Ba₃NiO₄ (barium nickel oxide) (space group R3̄c, #167), +1% biaxial strain in the (0001) plane, other dimensions held | PBEsol+DMFT | largest lasting moment of a d shell in the paramagnet 1.879 μB | largest instantaneous moment of a d shell 1.924 μB
niobium subcarbide (space group P3̄m1, #164), +3.6% shear strain between [1-100] and [11-20] | HSE06 | density of states within about 0.2 eV of the Fermi level 0.221 states/eV per atom | mean Fermi velocity 3.717 10⁵ m/s | energy relative to the unstrained cell 7.422 meV/atom | shear stress 5.062 GPa
Si3C2Ge (space group Cm), -1.5% biaxial strain in the (001) plane | GGA-PBEsol | longest distance from C to its first shell of neighbours 2.043 Å | strain normal to the (001) plane 1.226 %
Li₂NbVTe₄ (lithium niobium vanadium telluride) (space group P6̄m2, #187) | GGA-PBEsol | lowest optical phonon at the zone centre (negative if imaginary) 36.48 cm⁻¹
Zr₂Nb₂Ge₃ (zirconium niobium germanide) (space group C2/m, #12) | r²SCAN | mean distance from the Nb site to its 4 nearest neighbours 2.703 Å
UNi₂Ge₂ (uranium nickel germanide) (space group I4/mmm, #139), +3% biaxial strain in the (100) plane, other dimensions held | SCAN+rVV10 | density of states within about 0.4 eV of the Fermi level 1.745 states/eV per atom | largest spin moment on one atom 2.351 μB
cadmium(II) oxide (space group Fm3̄m, #225), -1% biaxial strain in the (001) plane | v2-sregTM | calculated band gap 0.00 eV; vs measured: unstrained CdO (Fm-3m): optical gap = 2.5 eV
alpha′-Ag3In (space group Pm-3m), +2.4% uniaxial strain along [110] | LDA (VWN) | density of states within about 0.2 eV of the Fermi level 0.297 states/eV per atom | mean Fermi velocity 12.04 10⁵ m/s
MnPt3Co2 (space group Pmm2) | v2-sregTM | density of states within about 0.2 eV of the Fermi level 0.706 states/eV per atom | spin polarisation near the Fermi level -23.84 % | largest spin moment on one atom 3.408 μB
Li7NbO6 (space group R3), +2% biaxial strain in the (11-20) plane, other dimensions held | r²SCAN | hole mass (harmonic mean over directions) 1.323 m_e | energy relative to the unstrained cell 4.428 meV/atom | mean in-plane stress, positive in tension 4.761 GPa
intermetallic CuTa₃Nb₂Ru₆ (space group P4mm, #99) | HSE06 | volume 15.3 Å³ per atom
intermetallic PtAg₄In (space group P6̄m2, #187) | GGA-PBEsol | volume 17.2 Å³ per atom